Calculated properties

At the r2SCAN meta-GGA level, W$_{2}$Nb$_{7}$CsSi$_{18}$N$_{36}$ [P$\bar{6}$m2] shows an enthalpy of formation of -1.2 eV per atom.
According to r2SCAN meta-GGA, ScPd7 [Fm-3m] has a mean atomic volume of 15 Å³/atom.
At the r2SCAN+U level, Ir$_{4}$Cu$_{4}$CaBa$_{7}$O$_{24}$ [P2] shows a mean atomic volume of 13 Å³/atom.
According to r2SCAN meta-GGA, CaMgS2 [R-3m] has a mean atomic volume of 20 Å³/atom.
According to r2SCAN meta-GGA, Pd8AuZn2 [C2/m] has a calculated density of 11.99 g/cm3, an energy above the convex hull of competing phases of 4 meV/atom, a cohesion energy of 3.84 eV per atom and a density of states at the Fermi level of 0.69 per eV per atom.
At the the study of doping limits (r2SCAN, against HSE06's band edges) level, LiBiO3 [C2/m] shows a p-type pinning level E$_{pin}$ − E$_{VBM}$ of 1.89 eV and an n-type doping limit below the conduction band minimum of -1.07 eV.
According to r2SCAN meta-GGA, ZnIn2TiO6 [Pmmn] has a mean atomic volume of 12 Å³/atom.
According to r2SCAN meta-GGA, Pt$_{4}$Ir [R$\bar{3}$m] has a mean atomic volume of 15 Å³/atom.
According to r2SCAN meta-GGA, Ti$_{7}$MnO$_{16}$ [P$\bar{1}$] (remark: the magnetic order is undecided) has a max. atomic moment of 2.47 μB, a net magnetization of 0.14 T and an energy change from FM to the most stable non-FM ordering of 0.0 meV per magnetic atom.
At the r2SCAN meta-GGA level, NbCd$_{2}$Li$_{3}$O$_{6}$ [Fddd] shows a calculated density of 5.57 g/cm3, an energy above the convex hull of competing phases of 79 meV/atom and a cohesion energy of 4.62 eV per atom.
At the r2SCAN meta-GGA level, Ti2BeGe3Te [P4/nmm] shows a calculated density of 6.16 g/cm3, an energy above the convex hull of competing phases of 68 meV/atom, a cohesion energy of 4.31 eV per atom and a density of states at the Fermi level of 0.25 per eV per atom.
According to r2SCAN+rVV10, Bi$_{2}$Ta$_{5}$Te$_{2}$ [P4/mmm] has a mean atomic volume of 24 Å³/atom.
At the r2SCAN meta-GGA level, the PtTaSi (0 1 2) surface [Pnma] shows a workfunction of 4.6 eV.
According to r2SCAN+rVV10, As4Se3S3 [Cm] has a shear modulus μ of 18 GPa and an E-modulus of 44 GPa.
At the HSE06 hybrid DFT level, InAl2Sb3 [Cmc21] shows a calculated min. direct gap of 1.25 eV.
At the HSE06 hybrid DFT level, Hg$_{2}$Be$_{3}$Si$_{5}$As$_{10}$ [I$\bar{4}$] shows a bulk modulus K at the HSE06 level of 78 GPa, a shear modulus calculated with the HSE06 hybrid functional of 51 GPa and an E (HSE06) of 126 GPa.